Simulation summary

Formula	System	Method	Remark	Transition level above valence band of amorphous Al2O3 (+1/-1) [eV]
H_i near the a-Al2O3/a-SiO2 interface	d = 4.7 Å from interface 1 into a-SiO2, bonding: 1 O (q = +1), 1 Si (q = -1)	HISS	one site in one model; includes a wider rearrangement of the stack; not converged with the cell's size; the same calculation in HSE06 missed its lab check	4.82